First-principles data

Ag1 Mo3 in P2/m | r²SCAN+SOC | E$_{form}$ 0.40 eV per atom
In1 Sc4 Te4 Y3 in I4mm | LDA (remark: doubtful: it includes the strain energy of another functional's geometry) | E$_{form}$ -0.80 eV per atom
Ga2 La1 Pt2 Sr1 in P-3m1 | SOGGA | E$_{form}$ -0.84 eV per atom
ordered HgS$_{0.25}$Se$_{0.25}$Te$_{0.5}$ in Amm2 | SCAN (remark: doubtful: it includes the strain energy of another functional's geometry) | E$_{form}$ -0.15 eV per atom
Pt2 Sr1 Zn3 in P6/mmm | r2SCAN | E$_{form}$ -0.66 eV per atom
Al1 Ba1 Cd1 Pt2 in I-4m2 | r2SCAN | E$_{form}$ -0.74 eV per atom
ordered CdS$_{0.75}$Se$_{0.25}$ in R3m | PBEsol | E$_{form}$ -0.62 eV per atom
Au2 Cu2 Sc1 Sn1 in Imm2 | HSE06 | E$_{form}$ -0.30 eV per atom
Ag1 Ba2 Bi2 Li1 in P-6m2 | PBEsol | E$_{form}$ -0.77 eV per atom
Al1 Fe1 O2 Sc6 in Fm-3m | HSE06 (remark: doubtful: it includes the strain energy of another functional's geometry) | E$_{form}$ -1.41 eV per atom
ordered InGaTe$_{2.5}$Se$_{0.5}$ in Cm | rVV10 | E$_{form}$ -0.27 eV per atom
B1 C1 Ru4 Sc2 Si2 in Amm2 | PET-OMat-S (machine-learned potential) | E$_{form}$ -0.53 eV per atom
Ba2SbBr in P4/mmm | HSE06 (remark: doubtful: it includes the strain energy of another functional's geometry) | E$_{form}$ -1.70 eV per atom
CaMgRh2N2 in Fmmm | TPSS (remark: doubtful: it includes the strain energy of another functional's geometry) | E$_{form}$ -0.36 eV per atom
strontium aluminate in P2$_1$/m | AM05 | E$_{form}$ -3.12 eV per atom; vs experiment: SrAl2O4 (P21): formation enthalpy = -554.98 kcal/mol (298 K)
S4 Sn1 Ti1 in P222$_1$ | SOGGA | E$_{form}$ -0.64 eV per atom